{"formula": "amorphous SiO2 surface carrying 4.1 × 10¹⁴ OH/cm²", "case": "band of the bend of OH bonded to Si (mixed with the motion of the slab's own bonds; Si-O stretch of OH bonded to Si; the 2nd highest in wavenumber of 3 such; one mode per cell) at the reacting site before the step O-H* + SiMe3(OEt) → O-SiMe2(OEt)* + CH4, in-plane cell area of 1.5 nm²", "xc": "r2SCAN+rVV10", "remark": "such values missed their lab check in r2SCAN+rVV10; one small patch, and a learned potential made the glass; less sure, as it couples to atoms that were held", "harmonic vibrational frequency [cm⁻¹]": 870}